DFT results

crystal & space group & theory & E_form [eV per atom] & lab value \\
\hline
Mn2Sc2S5 & P2/m & DFT (r2SCAN) & -1.71 & - \\
Mn3FeGe3 & P-6c2 & DFT (r2SCAN) & -0.06 & - \\
HfMnAs & No. 62 & DFT (r2SCAN) & -0.76 & - \\
CaCO3 & C2221 & DFT (r2SCAN) & -2.13 & CaCO3 (phase not stated): formation enthalpy = -1207.1 kJ/mol (298 K, polymorph not named, listed separately from calcite) \\
MnGeO3 & R3c & DFT (r2SCAN) & -1.80 & - \\
CoSn2O6 & No. 1 & r²SCAN+U+rVV10 & -1.55 & - \\
V3O4 & No. 69 & r²SCAN+U & -2.31 & - \\
BaV3NS4 & Cm & DFT (r2SCAN) & -1.35 & - \\
BaZn4O5 & No. 38 & DFT (r2SCAN) & -1.85 & - \\
CaIrO3F & No. 29 & DFT (r2SCAN) & -2.09 & - \\
alluaudite Na2MnFe2(PO4)3 & - & r²SCAN+U & -2.36 & - \\
HfMo2O5 & No. 15 & DFT (r2SCAN) & -2.55 & - \\
CdFe2Te4 & I-4 & r²SCAN+rVV10 & -0.11 & - \\
Sc2SnSiSe6 & No. 2 & r²SCAN+rVV10 & -1.13 & - \\
Ni2Pd & No. 164 & r²SCAN+rVV10 & 0.07 & - \\
FeRhSb & No. 216 & DFT (r2SCAN) & -0.23 & - \\